CuMgSn (F-43m), (110) face, 10.9 Å thin film | DFT-PBEsol | specific surface energy 1.00 J m-2
Ba2Sb (I4/mmm), (100) surface, 10.6 Å film | DFT-PBE | specific surface energy 0.32 J m-2